TiAl in P4/mmm, Br migration by the interstitial mechanism, in the fastest direction, along [001] by r2SCAN + harmonic transition-state theory (remark: not checked against measurements; run without spin, though r2SCAN would give the crystal moments; most of the impurity would be trapped at vacancies, so a measured diffusivity would be lower) → log₁₀[D(100 °C)/(m² s⁻¹)] -29.1, log₁₀[D(400 °C)/(m² s⁻¹)] -18.7, log₁₀[D(800 °C)/(m² s⁻¹)] -13.9, Arrhenius activation energy Ea of diffusion at 400 °C 1.72 eV, log₁₀ of the diffusivity prefactor in m²/s at 400 °C -5.9
RuSi (ruthenium monosilicide) in No. 221, interstitial iodine diffusion, at rest I takes a site of Si and pushes that atom out by RPBE + harmonic transition-state theory on rescaled r2SCAN geometries and vibrations (remark: not checked against measurements; the small cell strains the interstitial, raising its energy; the small cell strains the saddle, raising its energy; one saddle of the network is mostly a move of host atoms, with an assumed prefactor; most of the impurity would be trapped at vacancies, so a measured diffusivity would be lower) → log₁₀[D(100 °C)/(m² s⁻¹)] -30.8, log₁₀[D(400 °C)/(m² s⁻¹)] -20.5, log₁₀[D(800 °C)/(m² s⁻¹)] -15.7, Arrhenius activation energy Ea of diffusion at 400 °C 1.71 eV, log₁₀ of the diffusivity prefactor in m²/s at 400 °C -7.7
Ti2CN in No. 141, interstitial fluorine diffusion, at rest F takes a site of N and pushes that atom out, in the slowest direction, within the (001) plane by r2SCAN + harmonic transition-state theory (remark: not checked against measurements; the lowest interstitial has a host atom off its site, which may take a high barrier to reach; in the undisturbed crystal it would dissolve less, bind to vacancies much more strongly and perhaps move faster; most of the impurity would be trapped at vacancies, so a measured diffusivity would be lower; reaching this path from the most stable site may cost more) → log₁₀[D(100 °C)/(m² s⁻¹)] -36.0, log₁₀[D(400 °C)/(m² s⁻¹)] -23.3, log₁₀[D(800 °C)/(m² s⁻¹)] -17.5, Arrhenius activation energy Ea of diffusion at 400 °C 2.10 eV, log₁₀ of the diffusivity prefactor in m²/s at 400 °C -7.6
V2N (divanadium nitride) in No. 162, interstitial boron diffusion, in the slowest direction, along [001] by r2SCAN+rVV10 + harmonic transition-state theory on rescaled r2SCAN geometries and vibrations (remark: not checked against measurements; the lowest interstitial has a host atom off its site, which may take a high barrier to reach; in the undisturbed crystal it would dissolve less, bind to vacancies more strongly and perhaps move faster; one saddle of the network is mostly a move of host atoms, with an assumed prefactor) → log₁₀[D(100 °C)/(m² s⁻¹)] -42.8, log₁₀[D(400 °C)/(m² s⁻¹)] -26.5, log₁₀[D(800 °C)/(m² s⁻¹)] -18.9, Arrhenius activation energy Ea of diffusion at 400 °C 2.71 eV, log₁₀ of the diffusivity prefactor in m²/s at 400 °C -6.2
TaN (tantalum nitride) in No. 187, interstitial bromine diffusion, at rest Br takes a site of N and pushes that atom out, in the fastest direction, along [001] by r2SCAN+rVV10 + harmonic transition-state theory on rescaled r2SCAN geometries and vibrations (remark: not checked against measurements; the small cell strains the interstitial, raising its energy; the small cell strains the saddle, raising its energy; a lower path may have been missed; most of the impurity would be trapped at vacancies, so a measured diffusivity would be lower; reaching this path from the most stable site may cost more) → log₁₀[D(100 °C)/(m² s⁻¹)] -79.9, log₁₀[D(400 °C)/(m² s⁻¹)] -47.3, log₁₀[D(800 °C)/(m² s⁻¹)] -32.4, Arrhenius activation energy Ea of diffusion at 400 °C 5.38 eV, log₁₀ of the diffusivity prefactor in m²/s at 400 °C -7.1
CoAl (cobalt aluminide) in No. 221, interstitial phosphorus diffusion by PBEsol + harmonic transition-state theory on rescaled r2SCAN geometries and vibrations (remark: not checked against measurements; run without spin, though r2SCAN would give the crystal moments; the small cell strains the interstitial, raising its energy; the small cell strains the saddle, raising its energy; most of the impurity would be trapped at vacancies, so a measured diffusivity would be lower) → log₁₀[D(100 °C)/(m² s⁻¹)] -10.0, log₁₀[D(400 °C)/(m² s⁻¹)] -8.8, log₁₀[D(800 °C)/(m² s⁻¹)] -8.3, Arrhenius activation energy Ea of diffusion at 400 °C 0.19 eV, log₁₀ of the diffusivity prefactor in m²/s at 400 °C -7.4
single Ar atom inserted into amorphous Ta2N, mean over cells, no tunneling by RPBE + harmonic transition-state theory on rescaled r2SCAN geometries and vibrations (remark: not checked against measurements; the glass itself settled at a site, which makes this unsure; the chain of hops may not join up in DFT; mostly host atoms move at a saddle, so the prefactor is poor; a most stable site has a host atom moved to another place, and a lower one may have been missed; leaves out a cell with no converged saddle; for H in metallic glasses such barriers are mostly above the measured ones; a learned potential made the glass; may be off by several orders of magnitude) → diffusion coefficient at 25 °C as log₁₀(D/(m²/s)) -92.2, diffusion coefficient at 100 °C as log₁₀(D/(m²/s)) -75.1, diffusion coefficient at 400 °C as log₁₀(D/(m²/s)) -44.8
Ta2AlC in No. 194, interstitial fluorine diffusion, in the fastest direction, within the (001) plane by r2SCAN + harmonic transition-state theory (remark: not checked against measurements; one saddle of the network is mostly a move of host atoms, with an assumed prefactor) → log₁₀[D(100 °C)/(m² s⁻¹)] -27.4, log₁₀[D(400 °C)/(m² s⁻¹)] -18.1, log₁₀[D(800 °C)/(m² s⁻¹)] -13.7, Arrhenius activation energy Ea of diffusion at 400 °C 1.55 eV, log₁₀ of the diffusivity prefactor in m²/s at 400 °C -6.4
MoP (molybdenum phosphide) in No. 187, interstitial chlorine diffusion, on the way Cl takes a site of P and pushes that atom out, in the slowest direction, within the (001) plane by r2SCAN+rVV10 + harmonic transition-state theory on rescaled r2SCAN geometries and vibrations (remark: not checked against measurements; the small cell strains the saddle, raising its energy; one saddle of the network is mostly a move of host atoms, with an assumed prefactor; most of the impurity would be trapped at vacancies, so a measured diffusivity would be lower; reaching this path from the most stable site may cost more) → log₁₀[D(100 °C)/(m² s⁻¹)] -43.0, log₁₀[D(400 °C)/(m² s⁻¹)] -26.4, log₁₀[D(800 °C)/(m² s⁻¹)] -18.7, Arrhenius activation energy Ea of diffusion at 400 °C 2.76 eV, log₁₀ of the diffusivity prefactor in m²/s at 400 °C -5.7
single N atom inserted into amorphous W36Si14N50, mean over cells, no tunneling by r2SCAN + harmonic transition-state theory (remark: not checked against measurements; an unconverged hop may be higher; one hop may have a higher saddle; leaves out a cell with no converged saddle; exchange with the host's own atoms wasn't searched, and may be easier; for H in metallic glasses such barriers are mostly above the measured ones; a learned potential made the glass; may be off by several orders of magnitude) → diffusion coefficient at 25 °C as log₁₀(D/(m²/s)) -68.2, diffusion coefficient at 100 °C as log₁₀(D/(m²/s)) -55.8, diffusion coefficient at 400 °C as log₁₀(D/(m²/s)) -33.9
TiTaN2 in No. 141, interstitial oxygen diffusion, on the way O takes a site of N and pushes that atom out, in the fastest direction, along [001] by r2SCAN + harmonic transition-state theory (remark: not checked against measurements; the real crystal is probably full of vacancies, unlike this ideal one; one saddle of the network is mostly a move of host atoms, with an assumed prefactor; most of the impurity would be trapped at vacancies, so a measured diffusivity would be lower) → log₁₀[D(100 °C)/(m² s⁻¹)] -20.4, log₁₀[D(400 °C)/(m² s⁻¹)] -14.2, log₁₀[D(800 °C)/(m² s⁻¹)] -11.3, Arrhenius activation energy Ea of diffusion at 400 °C 1.03 eV, log₁₀ of the diffusivity prefactor in m²/s at 400 °C -6.5
Hf in P63/mmc, B migration by the interstitial mechanism, in the fastest direction, within the (001) plane by r2SCAN + harmonic transition-state theory (remark: this method missed its lab check on diffusivities) → log₁₀[D(100 °C)/(m² s⁻¹)] -34.6, log₁₀[D(400 °C)/(m² s⁻¹)] -21.7, log₁₀[D(800 °C)/(m² s⁻¹)] -15.7, Arrhenius activation energy Ea of diffusion at 400 °C 2.15 eV, log₁₀ of the diffusivity prefactor in m²/s at 400 °C -5.6
NbN (niobium nitride) in No. 187, interstitial carbon diffusion, at rest C takes a site of N and pushes that atom out, in the fastest direction, within the (001) plane by RPBE + harmonic transition-state theory on rescaled r2SCAN geometries and vibrations (remark: not checked against measurements; most of the impurity would be trapped at vacancies, so a measured diffusivity would be lower) → log₁₀[D(100 °C)/(m² s⁻¹)] -34.2, log₁₀[D(400 °C)/(m² s⁻¹)] -21.8, log₁₀[D(800 °C)/(m² s⁻¹)] -16.0, Arrhenius activation energy Ea of diffusion at 400 °C 2.07 eV, log₁₀ of the diffusivity prefactor in m²/s at 400 °C -6.3
RuAl in Pm-3m, I migration by the interstitial mechanism, at rest I takes a site of Al and pushes that atom out by r2SCAN + harmonic transition-state theory (remark: not checked against measurements; the lowest interstitial has a host atom off its site, which may take a high barrier to reach; the small cell strains the interstitial, raising its energy; the small cell strains the saddle, raising its energy; most of the impurity would be trapped at vacancies, so a measured diffusivity would be lower; reaching this path from the most stable site may cost more) → log₁₀[D(100 °C)/(m² s⁻¹)] -29.3, log₁₀[D(400 °C)/(m² s⁻¹)] -19.5, log₁₀[D(800 °C)/(m² s⁻¹)] -15.0, Arrhenius activation energy Ea of diffusion at 400 °C 1.63 eV, log₁₀ of the diffusivity prefactor in m²/s at 400 °C -7.3
RuO2 (ruthenium(IV) oxide) in No. 136, interstitial fluorine diffusion, in the fastest direction, along [001] by r2SCAN + harmonic transition-state theory (remark: not checked against measurements; run without spin, though r2SCAN would give the crystal moments; one saddle of the network is mostly a move of host atoms, with an assumed prefactor; an unconverged hop may be higher; a lower path may have been missed; most of the impurity would be trapped at vacancies, so a measured diffusivity would be lower) → log₁₀[D(100 °C)/(m² s⁻¹)] -9.2, log₁₀[D(400 °C)/(m² s⁻¹)] -8.4, log₁₀[D(800 °C)/(m² s⁻¹)] -8.1, Arrhenius activation energy Ea of diffusion at 400 °C 0.13 eV, log₁₀ of the diffusivity prefactor in m²/s at 400 °C -7.4
CoSi (cobalt monosilicide) in No. 198, interstitial sulfur diffusion by r2SCAN + harmonic transition-state theory (remark: not checked against measurements; the small cell strains the interstitial, raising its energy; the small cell strains the saddle, raising its energy; most of the impurity would be trapped at vacancies, so a measured diffusivity would be lower) → log₁₀[D(100 °C)/(m² s⁻¹)] -13.0, log₁₀[D(400 °C)/(m² s⁻¹)] -10.7, log₁₀[D(800 °C)/(m² s⁻¹)] -9.6, Arrhenius activation energy Ea of diffusion at 400 °C 0.38 eV, log₁₀ of the diffusivity prefactor in m²/s at 400 °C -7.8